Relaxed structures from a DFT study of these cases:
- Sn on Ga's site with added H near the interface of amorphous Al2O3 on β-Ga2O3(-201)
- Sn on Ga's site near the interface of amorphous Al2O3 on β-Ga2O3(-201)

They can include metastable forms and reference structures, such as a clean host or a free molecule. Learned potentials proposed many of the starting structures, and made any amorphous part.

A periodic cell (Al48Ga59HO162Sn, charge +2), relaxed in r2SCAN:
271
Lattice="10.5862 0 0 0.3246 10.5813 0 0 0 25.3893" pbc="T T T"
Al 0.467 9.966 0.025
Ga 5.987 8.7 0.109
Ga 3.688 6.687 0.192
Ga 9.892 2.301 0.317
Ga 7.857 0.161 0.417
Ga 1.69 4.285 0.39
O 3.373 4.888 0.837
O 5.451 6.969 0.801
O 0.989 2.73 1.097
O 6.207 4.028 1.149
O 0.393 5.552 1.067
O 8.384 6.152 1.148
O 7.605 9.111 1.064
O 4.776 9.954 1.104
O 9.618 0.51 1.208
O 3.887 1.925 1.228
O 6.659 1.428 1.274
O 2.625 7.716 1.287
O 10.502 8.53 1.319
O 1.859 10.476 1.349
O 8.825 3.393 1.425
Ga 6.462 5.901 2.002
Ga 4.351 3.781 2.059
Ga 3.241 9.285 2.145
Ga 2.113 1.64 2.17
Ga 1.042 7.215 2.211
Ga 8.709 8.055 2.175
Ga 5.116 0.778 2.367
Ga 7.269 2.908 2.448
Ga 9.368 4.979 2.438
Ga 10.871 10.159 2.642
O 4.951 5.314 3.136
O 2.78 3.213 3.184
O 9.901 6.739 3.244
O 7.153 7.359 3.165
O 3.357 0.378 3.274
O 5.508 2.52 3.318
O 7.661 4.644 3.343
O 2.075 6.083 3.426
O 1.504 8.88 3.421
O 4.298 8.208 3.453
O 9.293 9.471 3.475
O 0.68 1.17 3.58
O 8.292 1.772 3.609
O 10.492 3.976 3.568
O 6.444 10.263 3.556
Ga 1.64 4.404 3.964
Ga 3.8 6.505 3.952
Ga 6.02 8.515 4.018
Ga 9.94 2.326 4.121
Ga 7.8 0.093 4.167
H 1.531 1.601 4.928
Ga 3.404 0.297 5.089
Ga 9.745 6.89 5.102
Ga 5.439 2.621 5.151
Ga 7.552 4.781 5.177
Ga 1.372 8.95 5.25
O 9.255 5.214 5.709
O 0.842 7.272 5.733
O 4.928 0.969 5.779
O 2.071 1.562 5.783
O 7.1 3.088 5.754
O 3.074 9.364 5.788
O 4.291 3.835 5.92
O 1.478 4.461 5.871
O 6.419 5.972 5.938
O 3.665 6.568 5.883
O 8.602 8.049 5.94
O 5.868 8.703 5.912
O 7.703 0.254 6.014
O 9.908 2.378 6
O 10.787 10.15 6.01
Ga 8.093 2.014 7.021
Sn 2.689 3.262 7
Ga 10.221 4.153 6.967
Ga 4.91 5.407 6.96
Ga 1.889 6.28 6.958
Ga 7.075 7.476 6.978
Ga 4.124 8.305 6.972
Ga 9.22 9.543 7.004
Ga 6.292 10.447 7.01
Ga 0.381 1.054 7.105
O 9.292 0.759 8.041
O 6.566 1.417 8.025
O 0.918 2.826 7.987
O 8.731 3.551 8.017
O 3.111 5.033 8.006
O 0.363 5.62 7.979
O 5.296 7.096 7.994
O 2.538 7.763 7.981
O 7.477 9.202 8.009
O 4.74 9.846 7.99
O 1.575 0.035 8.191
O 3.775 2.08 8.191
O 5.898 4.282 8.202
O 8.11 6.386 8.201
O 10.29 8.482 8.209
Ga 3.268 0.403 8.83
Ga 5.452 2.61 8.838
Ga 7.576 4.745 8.829
Ga 9.794 6.813 8.815
Ga 1.382 8.938 8.802
Ga 9.169 0.907 9.918
Ga 0.774 3.034 9.913
Ga 2.975 5.165 9.921
Ga 5.168 7.257 9.879
Ga 7.341 9.358 9.889
O 2.51 3.44 10.332
O 0.31 1.33 10.375
O 4.682 5.574 10.42
O 6.87 7.668 10.412
O 9.043 9.788 10.408
O 3.116 0.63 10.644
O 8.009 2.127 10.625
O 10.197 4.25 10.608
O 1.805 6.357 10.648
O 3.991 8.456 10.604
O 1.253 9.095 10.641
O 6.168 10.58 10.601
O 5.28 2.764 10.665
O 7.46 4.888 10.679
O 9.665 6.984 10.664
Ga 1.343 0.276 11.655
Ga 6.47 1.527 11.68
Ga 3.526 2.41 11.68
Ga 8.651 3.664 11.681
Ga 5.693 4.533 11.735
Ga 0.243 5.776 11.708
Ga 7.88 6.631 11.729
Ga 2.446 7.881 11.683
Ga 10.077 8.733 11.686
Ga 4.64 9.982 11.663
O 1.963 1.829 12.611
O 4.103 3.969 12.644
O 10.692 10.293 12.623
O 4.724 1.17 12.721
O 6.917 3.295 12.743
O 6.312 6.072 12.704
O 8.52 8.172 12.665
O 2.871 9.612 12.677
O 7.524 0.433 12.822
O 9.717 2.569 12.805
O 1.305 4.668 12.817
O 9.112 5.409 12.77
O 0.683 7.537 12.787
O 5.691 8.898 12.822
O 3.465 6.839 12.928
Ga 9.211 0.904 13.372
Ga 0.809 3.01 13.41
Ga 7.366 9.347 13.438
Ga 2.954 5.157 13.473
Ga 5.151 7.272 13.488
Al 4.665 1.207 14.539
Al 2.789 9.735 14.457
Al 6.882 3.382 14.554
Al 9.131 5.498 14.61
Al 0.56 7.645 14.619
O 4.453 10.144 14.932
O 6.297 1.756 14.99
O 1.292 0.262 15.133
O 8.547 3.871 15.062
O 0.188 5.969 15.102
O 9.079 0.988 15.193
O 0.733 2.93 15.225
O 5.658 4.536 15.204
O 2.165 8.235 15.164
O 3.518 2.314 15.348
O 2.873 5.053 15.27
O 8.002 6.683 15.307
O 5.322 7.375 15.321
O 7.26 9.494 15.264
O 9.978 8.762 15.395
Al 6.427 6.075 15.932
Al 1.849 1.723 16.017
Al 7.296 0.683 16.13
Al 4.058 3.898 16.105
Al 9.633 2.741 16.225
Al 5.555 9.057 16.178
Al 10.489 10.359 16.186
Al 8.453 8.299 16.434
Al 1.351 5.157 16.456
Al 2.34 8.312 16.98
O 5.635 0.141 17.054
O 0.106 1.383 17.124
O 7.963 2.27 17.057
O 10.466 4.183 17.186
O 8.718 10.209 17.242
O 1.492 6.786 17.339
O 6.741 8.082 17.339
O 3.947 9.057 17.261
O 2.643 4.172 17.43
O 6.932 5.245 17.393
O 1.036 9.465 17.449
O 2.603 1.043 17.547
O 5.09 3.515 17.662
O 9.303 7.193 17.699
Al 4.09 0.151 17.922
Al 6.97 3.406 18.096
Al 1.077 0.434 18.287
Al 8.209 5.939 18.366
Al 3.809 4.118 18.723
Al 0.317 7.421 18.684
Al 7.787 0.535 18.83
Al 10.21 4.103 18.921
O 8.458 4.251 18.994
Al 6.623 8.267 19.116
O 6.621 1.91 19.166
O 10.696 5.748 19.552
O 2.104 7.909 19.612
O 4.365 0.445 19.67
O 4.177 5.565 19.658
O 7.478 6.802 19.722
O 4.922 8.339 19.718
O 7.538 9.63 19.715
O 9.136 0.684 19.903
O 0.459 2.869 19.856
O 10.3 8.584 19.921
O 1.163 0.171 19.956
O 3.49 2.94 20.002
Al 3.605 7.176 20.111
Al 5.211 2.064 20.274
Al 1.938 3.069 20.809
Al 1.233 9.103 20.841
Al 4.407 9.712 20.793
Al 10.53 1.274 20.896
Al 9.058 9.599 20.859
O 5.819 3.723 20.962
Al 5.036 5.304 21.328
Al 0.332 5.83 21.296
Al 7.989 6.495 21.391
O 1.667 4.664 21.659
O 9.251 5.246 21.846
O 4.082 6.86 21.803
O 2.909 9.427 21.768
O 1.572 1.825 21.948
O 8.649 8.032 21.917
O 10.602 10.24 21.931
O 5.404 1.479 21.978
O 0.916 7.331 21.999
O 6.411 6.243 22.08
O 5.528 9.32 22.098
O 9.499 2.212 22.244
O 8.147 10.528 22.344
Al 6.157 0.069 22.742
Al 5.616 3.146 22.743
O 4.301 4.419 22.766
Al 5.483 7.64 22.819
Al 8.902 3.746 22.885
Al 2.658 4.774 23.146
Al 9.268 0.65 23.204
O 7.204 3.716 23.482
Al 3.107 9.413 23.548
Al 1.743 1.729 23.663
Al 0.981 7.386 23.727
Al 8.626 8.324 23.654
O 6.924 7.976 23.996
O 3.052 0.536 24.103
O 2.072 3.416 24.139
O 2.179 6.126 24.228
O 9.867 7.071 24.238
O 4.263 8.15 24.197
O 1.534 8.963 24.28
O 0.247 1.047 24.373
O 5.277 2.439 24.403
O 9.759 4.148 24.422
O 9.415 9.75 24.43
O 6.197 10.51 24.505
O 8.264 1.692 24.694
Al 4.491 0.995 25.111
Al 6.83 2.903 25.113
Al 9.581 5.684 25.273

A periodic cell (Al48Ga59HO162Sn, charge +2), relaxed in r2SCAN:
271
Lattice="10.5862 0 0 0.3246 10.5813 0 0 0 25.3893" pbc="T T T"
Al 0.457 9.949 0.005
Ga 5.969 8.673 0.117
Ga 3.671 6.67 0.185
Ga 9.882 2.267 0.324
Ga 7.828 0.137 0.391
Ga 1.668 4.261 0.389
O 3.352 4.874 0.835
O 5.429 6.94 0.821
O 0.978 2.711 1.109
O 0.376 5.529 1.071
O 7.585 9.088 1.062
O 4.762 9.951 1.105
O 9.589 0.479 1.179
O 3.878 1.921 1.239
O 6.179 4.018 1.175
O 8.367 6.133 1.155
O 6.653 1.419 1.268
O 2.615 7.693 1.284
O 10.478 8.501 1.299
O 1.849 10.447 1.308
O 8.797 3.383 1.402
Ga 4.33 3.756 2.028
Ga 6.439 5.873 2.03
Ga 3.207 9.285 2.134
Ga 2.077 1.61 2.211
Ga 1.019 7.197 2.192
Ga 8.68 8.018 2.167
Ga 5.092 0.76 2.377
Ga 9.353 4.95 2.446
Ga 7.279 2.872 2.456
Ga 10.842 10.122 2.606
O 2.788 3.218 3.214
O 4.895 5.269 3.196
O 9.878 6.71 3.243
O 7.117 7.34 3.175
O 3.329 0.393 3.284
O 5.528 2.485 3.328
O 7.641 4.626 3.355
O 2.038 6.068 3.415
O 4.286 8.22 3.428
O 1.494 8.847 3.388
O 0.637 1.081 3.496
O 9.278 9.423 3.461
O 8.313 1.758 3.63
O 10.468 3.931 3.574
O 6.45 10.262 3.555
Ga 3.751 6.545 3.909
Ga 1.598 4.386 3.959
Ga 5.997 8.527 4.022
Ga 7.819 0.067 4.155
Ga 10.004 2.251 4.155
H 4.103 4.199 4.927
Ga 3.213 0.465 5.116
Ga 5.592 2.441 5.143
Ga 9.746 6.895 5.098
Ga 7.562 4.78 5.191
Ga 1.371 8.961 5.214
O 9.265 5.218 5.721
O 0.845 7.285 5.713
O 4.876 0.924 5.784
O 7.138 3.085 5.791
O 4.351 3.797 5.783
O 3.062 9.407 5.753
O 1.537 4.504 5.871
O 3.679 6.549 5.861
O 8.613 8.06 5.942
O 5.865 8.693 5.917
O 7.692 0.254 6.003
O 2.055 1.645 5.958
O 9.904 2.393 6.018
O 6.429 5.967 5.967
O 10.781 10.153 5.976
Ga 1.896 6.285 6.922
Ga 4.113 8.363 6.948
Ga 0.464 1.068 7.01
Ga 8.144 2 7.043
Sn 2.644 3.235 7.036
Ga 10.215 4.163 7.002
Ga 4.93 5.498 7.04
Ga 7.095 7.497 6.976
Ga 9.241 9.563 7.005
Ga 6.286 10.441 7.006
O 9.336 0.758 8.023
O 6.582 1.419 8.012
O 0.88 2.894 8.033
O 8.727 3.562 8.041
O 3.17 5.015 7.976
O 0.382 5.645 7.974
O 5.297 7.144 8.007
O 2.549 7.767 7.954
O 7.485 9.214 8.008
O 4.741 9.863 8.002
O 1.575 0.048 8.211
O 3.823 2.125 8.205
O 5.903 4.285 8.177
O 8.12 6.403 8.206
O 10.304 8.494 8.206
Ga 3.271 0.441 8.818
Ga 7.578 4.765 8.831
Ga 9.808 6.83 8.815
Ga 1.4 8.946 8.796
Ga 5.496 2.613 8.857
Ga 9.192 0.916 9.898
Ga 0.771 3.053 9.937
Ga 2.99 5.171 9.916
Ga 5.175 7.283 9.895
Ga 7.352 9.375 9.888
O 2.518 3.453 10.332
O 0.318 1.346 10.395
O 4.698 5.586 10.403
O 6.881 7.684 10.415
O 9.055 9.802 10.404
O 5.855 0.014 10.6
O 3.128 0.652 10.64
O 8.024 2.131 10.62
O 10.197 4.271 10.622
O 1.817 6.363 10.639
O 3.993 8.473 10.608
O 1.261 9.1 10.639
O 5.302 2.781 10.675
O 7.461 4.899 10.679
O 9.673 6.997 10.664
Ga 1.352 0.287 11.656
Ga 6.486 1.536 11.685
Ga 3.535 2.42 11.681
Ga 8.657 3.672 11.684
Ga 5.703 4.544 11.736
Ga 0.25 5.79 11.713
Ga 7.889 6.643 11.732
Ga 2.45 7.892 11.682
Ga 10.085 8.745 11.681
Ga 4.647 10.001 11.661
O 1.973 1.841 12.615
O 4.111 3.983 12.639
O 10.704 10.297 12.628
O 4.732 1.181 12.721
O 6.929 3.304 12.745
O 6.315 6.087 12.7
O 8.53 8.185 12.664
O 2.877 9.625 12.676
O 7.535 0.441 12.825
O 9.725 2.579 12.811
O 1.313 4.678 12.817
O 9.113 5.422 12.773
O 0.691 7.541 12.785
O 5.697 8.91 12.818
O 3.471 6.849 12.924
Ga 9.223 0.911 13.371
Ga 0.818 3.02 13.414
Ga 7.373 9.356 13.438
Ga 2.961 5.168 13.474
Ga 5.156 7.286 13.486
Al 4.668 1.213 14.54
Al 2.791 9.743 14.457
Al 6.887 3.388 14.558
Al 9.133 5.504 14.612
Al 0.562 7.65 14.618
O 4.456 10.15 14.932
O 6.3 1.761 14.99
O 1.295 0.27 15.134
O 8.55 3.877 15.064
O 0.19 5.974 15.101
O 9.084 0.993 15.193
O 0.739 2.94 15.229
O 5.661 4.542 15.202
O 2.167 8.242 15.162
O 3.522 2.32 15.348
O 2.878 5.06 15.27
O 8.002 6.689 15.307
O 5.323 7.382 15.319
O 7.261 9.499 15.264
O 9.981 8.766 15.395
Al 6.428 6.083 15.933
Al 1.853 1.73 16.02
Al 7.299 0.687 16.129
Al 4.061 3.904 16.104
Al 9.634 2.744 16.225
Al 5.556 9.062 16.178
Al 10.492 10.363 16.185
Al 8.455 8.303 16.435
Al 1.351 5.158 16.454
Al 2.34 8.315 16.979
O 5.637 0.143 17.056
O 0.108 1.388 17.124
O 7.962 2.272 17.056
O 10.464 4.186 17.186
O 8.718 10.21 17.241
O 1.493 6.787 17.338
O 6.74 8.081 17.337
O 3.948 9.06 17.262
O 2.641 4.17 17.428
O 6.934 5.245 17.39
O 1.038 9.47 17.446
O 2.605 1.047 17.549
O 5.089 3.518 17.661
O 9.303 7.192 17.698
Al 4.091 0.152 17.924
Al 6.968 3.405 18.096
Al 1.078 0.437 18.287
Al 8.211 5.936 18.364
Al 3.805 4.112 18.723
Al 0.317 7.415 18.686
Al 7.781 0.531 18.83
Al 10.207 4.096 18.92
O 8.455 4.247 18.994
Al 6.618 8.261 19.114
O 6.617 1.909 19.167
O 10.693 5.741 19.551
O 2.099 7.903 19.613
O 4.365 0.439 19.674
O 4.17 5.557 19.662
O 7.475 6.797 19.718
O 4.918 8.331 19.721
O 7.532 9.624 19.711
O 9.132 0.679 19.898
O 0.457 2.861 19.852
O 10.294 8.579 19.92
O 1.16 0.167 19.955
O 3.488 2.934 20
Al 3.599 7.169 20.115
Al 5.21 2.06 20.281
Al 1.935 3.058 20.808
Al 1.226 9.099 20.84
Al 4.403 9.705 20.795
Al 10.523 1.268 20.895
Al 9.05 9.593 20.858
O 5.815 3.715 20.972
Al 5.028 5.294 21.333
Al 0.325 5.815 21.295
Al 7.983 6.484 21.387
O 1.661 4.65 21.659
O 9.242 5.234 21.843
O 4.075 6.853 21.808
O 2.903 9.417 21.767
O 1.568 1.815 21.947
O 8.637 8.023 21.917
O 10.595 10.233 21.927
O 5.395 1.474 21.986
O 0.904 7.316 21.996
O 6.404 6.235 22.076
O 5.519 9.313 22.104
O 9.492 2.206 22.239
O 8.135 10.529 22.33
Al 6.151 0.063 22.744
Al 5.61 3.14 22.755
O 4.294 4.411 22.773
Al 5.478 7.629 22.819
Al 8.894 3.735 22.888
Al 2.648 4.757 23.148
Al 9.255 0.642 23.197
O 7.197 3.712 23.495
Al 3.101 9.4 23.548
Al 1.738 1.712 23.662
Al 0.967 7.369 23.723
Al 8.615 8.298 23.655
O 6.911 7.954 24.002
O 3.052 0.523 24.102
O 2.064 3.399 24.141
O 2.169 6.112 24.225
O 9.854 7.049 24.237
O 4.26 8.138 24.204
O 1.524 8.945 24.267
O 0.238 1.032 24.365
O 5.272 2.429 24.415
O 9.758 4.135 24.42
O 9.4 9.73 24.412
O 6.201 10.499 24.511
O 8.255 1.676 24.68
Al 4.486 0.982 25.121
Al 6.829 2.888 25.127
Al 9.564 5.664 25.277

A periodic cell (Al48Ga59HO162Sn, charge +2), relaxed in r2SCAN:
271
Lattice="10.5862 0 0 0.3246 10.5813 0 0 0 25.3893" pbc="T T T"
Al 0.466 9.941 0.008
Ga 5.978 8.674 0.113
Ga 3.685 6.657 0.192
Ga 9.889 2.263 0.324
Ga 7.836 0.137 0.398
Ga 1.688 4.247 0.4
O 3.37 4.861 0.833
O 5.448 6.941 0.796
O 0.987 2.695 1.095
O 0.393 5.521 1.07
O 8.384 6.132 1.149
O 7.597 9.084 1.056
O 4.773 9.94 1.105
O 9.598 0.474 1.176
O 3.887 1.908 1.232
O 6.207 4.01 1.153
O 6.661 1.413 1.273
O 2.621 7.688 1.275
O 10.489 8.496 1.301
O 1.858 10.435 1.306
O 8.819 3.377 1.407
Ga 6.458 5.876 2.005
Ga 4.349 3.753 2.056
Ga 3.223 9.269 2.137
Ga 2.086 1.598 2.201
Ga 1.039 7.19 2.201
Ga 8.695 8.02 2.164
Ga 5.095 0.769 2.381
Ga 9.375 4.945 2.444
Ga 7.282 2.88 2.455
Ga 10.848 10.117 2.607
O 4.946 5.291 3.137
O 2.784 3.192 3.187
O 9.896 6.712 3.24
O 7.135 7.345 3.166
O 3.336 0.374 3.28
O 5.52 2.506 3.321
O 7.663 4.629 3.341
O 2.069 6.059 3.42
O 4.288 8.192 3.436
O 1.498 8.839 3.389
O 0.645 1.072 3.494
O 9.278 9.433 3.464
O 8.323 1.765 3.619
O 10.495 3.935 3.572
O 6.443 10.265 3.558
Ga 3.793 6.492 3.931
Ga 1.638 4.376 3.959
Ga 6 8.522 4.002
Ga 7.81 0.086 4.143
Ga 10.014 2.256 4.132
Ga 3.232 0.454 5.107
Ga 5.451 2.611 5.15
Ga 9.741 6.905 5.09
Ga 7.56 4.78 5.17
Ga 1.375 8.963 5.211
O 9.254 5.232 5.716
O 0.833 7.297 5.727
O 4.857 0.999 5.795
O 7.102 3.097 5.769
O 3.058 9.413 5.769
O 4.324 3.848 5.932
O 1.481 4.514 5.868
O 6.433 5.975 5.946
O 3.667 6.584 5.872
O 8.606 8.062 5.945
O 5.862 8.711 5.905
O 7.691 0.262 5.997
O 2.057 1.623 5.957
O 9.899 2.395 6.002
O 10.785 10.151 5.986
Sn 2.689 3.251 6.929
Ga 1.887 6.291 6.92
Ga 4.112 8.336 6.928
Ga 0.464 1.077 6.997
Ga 8.123 2.018 7
Ga 10.231 4.172 6.957
Ga 4.917 5.422 6.952
Ga 7.077 7.495 6.965
Ga 9.23 9.57 6.991
Ga 6.276 10.459 6.957
O 9.325 0.775 8.011
O 6.566 1.423 8.008
O 0.911 2.901 8.003
O 8.746 3.563 8.034
O 3.114 5.033 7.99
O 0.368 5.648 7.987
O 5.288 7.119 7.983
O 2.543 7.766 7.979
O 7.469 9.226 7.997
O 4.741 9.872 7.986
O 1.564 0.06 8.234
O 5.902 4.304 8.229
O 8.104 6.415 8.214
O 10.283 8.511 8.218
O 3.714 2.205 8.395
Ga 3.268 0.405 8.83
Ga 7.59 4.766 8.82
Ga 9.794 6.84 8.805
Ga 1.384 8.951 8.787
Ga 5.511 2.62 8.858
H 3.002 2.932 9.527
Ga 9.172 0.915 9.875
Ga 0.656 3.068 9.853
Ga 2.97 5.287 9.851
Ga 5.177 7.284 9.856
Ga 7.339 9.382 9.864
O 2.514 3.451 10.257
O 0.298 1.369 10.39
O 4.668 5.603 10.417
O 6.867 7.696 10.416
O 9.035 9.813 10.409
O 5.847 0.015 10.612
O 8.016 2.139 10.617
O 10.184 4.29 10.628
O 3.991 8.469 10.601
O 1.256 9.111 10.64
O 3.13 0.661 10.663
O 5.276 2.771 10.694
O 7.455 4.902 10.681
O 1.791 6.377 10.656
O 9.662 7.007 10.664
Ga 1.346 0.294 11.642
Ga 6.5 1.528 11.686
Ga 8.638 3.679 11.695
Ga 5.695 4.548 11.723
Ga 0.227 5.813 11.732
Ga 7.876 6.652 11.722
Ga 2.443 7.908 11.691
Ga 10.074 8.755 11.675
Ga 4.65 9.974 11.663
Ga 3.592 2.362 11.821
O 1.961 1.855 12.607
O 4.097 3.989 12.639
O 10.704 10.306 12.619
O 6.919 3.302 12.748
O 6.309 6.081 12.697
O 8.527 8.184 12.666
O 2.877 9.628 12.678
O 7.537 0.439 12.832
O 4.753 1.155 12.773
O 9.717 2.584 12.808
O 1.322 4.668 12.776
O 9.108 5.424 12.777
O 0.684 7.547 12.791
O 5.698 8.902 12.828
O 3.465 6.855 12.927
Ga 9.224 0.912 13.375
Ga 0.803 3.032 13.415
Ga 7.374 9.353 13.446
Ga 2.947 5.18 13.476
Ga 5.155 7.278 13.494
Al 2.788 9.735 14.462
Al 4.688 1.184 14.599
Al 6.887 3.388 14.562
Al 9.128 5.506 14.616
Al 0.559 7.649 14.628
O 4.453 10.124 14.942
O 6.315 1.76 15.002
O 1.295 0.271 15.127
O 8.552 3.877 15.062
O 0.192 5.967 15.092
O 9.088 0.99 15.196
O 0.741 2.942 15.226
O 5.659 4.54 15.204
O 2.164 8.238 15.169
O 2.872 5.051 15.266
O 7.999 6.689 15.31
O 5.321 7.373 15.326
O 7.261 9.497 15.27
O 3.526 2.31 15.352
O 9.978 8.765 15.399
Al 6.429 6.078 15.941
Al 1.849 1.726 16.024
Al 7.308 0.687 16.139
Al 4.062 3.899 16.108
Al 9.635 2.745 16.231
Al 5.553 9.051 16.188
Al 10.496 10.361 16.188
Al 8.454 8.302 16.444
Al 1.351 5.153 16.459
O 5.624 0.148 17.041
Al 2.338 8.311 16.993
O 0.114 1.39 17.121
O 7.97 2.275 17.055
O 10.467 4.184 17.189
O 8.719 10.21 17.246
O 1.487 6.782 17.334
O 6.74 8.081 17.343
O 3.947 9.052 17.27
O 2.647 4.168 17.426
O 6.939 5.24 17.394
O 1.039 9.475 17.444
O 2.605 1.042 17.549
O 5.094 3.512 17.659
O 9.304 7.186 17.7
Al 4.088 0.145 17.93
Al 6.973 3.399 18.102
Al 1.077 0.438 18.294
Al 8.216 5.929 18.371
Al 3.811 4.107 18.725
Al 0.319 7.404 18.694
Al 7.791 0.522 18.844
Al 10.213 4.089 18.926
O 8.461 4.239 18.995
Al 6.623 8.254 19.125
O 6.623 1.898 19.163
O 10.697 5.734 19.553
O 2.104 7.897 19.601
O 4.37 0.433 19.673
O 4.175 5.554 19.657
O 7.481 6.791 19.723
O 4.922 8.328 19.718
O 7.542 9.617 19.715
O 0.469 2.853 19.849
O 9.149 0.673 19.896
O 10.3 8.573 19.919
O 1.172 0.158 19.958
O 3.491 2.925 19.997
Al 3.604 7.165 20.115
Al 5.215 2.053 20.279
Al 1.943 3.052 20.812
Al 1.234 9.09 20.844
Al 4.411 9.7 20.799
Al 10.535 1.26 20.904
Al 9.06 9.585 20.868
O 5.82 3.709 20.96
Al 5.035 5.289 21.331
Al 0.331 5.809 21.3
Al 7.99 6.479 21.395
O 1.668 4.645 21.659
O 9.249 5.227 21.841
O 4.083 6.846 21.803
O 2.911 9.408 21.765
O 1.575 1.808 21.948
O 8.648 8.017 21.92
O 10.603 10.224 21.926
O 5.404 1.466 21.978
O 0.916 7.312 21.992
O 6.41 6.228 22.077
O 5.534 9.306 22.097
O 9.501 2.198 22.236
O 8.146 10.528 22.324
Al 6.161 0.057 22.744
Al 5.617 3.13 22.751
O 4.299 4.399 22.763
Al 5.484 7.625 22.822
Al 8.902 3.727 22.888
Al 9.263 0.637 23.203
Al 2.657 4.75 23.151
O 7.203 3.702 23.484
Al 3.108 9.395 23.55
Al 1.745 1.706 23.666
Al 0.982 7.362 23.723
Al 8.627 8.289 23.662
O 6.922 7.953 23.996
O 3.06 0.517 24.098
O 2.073 3.393 24.14
O 2.184 6.108 24.22
O 9.869 7.04 24.234
O 4.267 8.136 24.195
O 1.53 8.941 24.263
O 0.244 1.024 24.36
O 5.28 2.419 24.406
O 9.764 4.129 24.414
O 9.409 9.724 24.409
O 6.207 10.493 24.507
O 8.261 1.671 24.678
Al 4.493 0.975 25.122
Al 6.832 2.885 25.123
Al 9.581 5.656 25.277
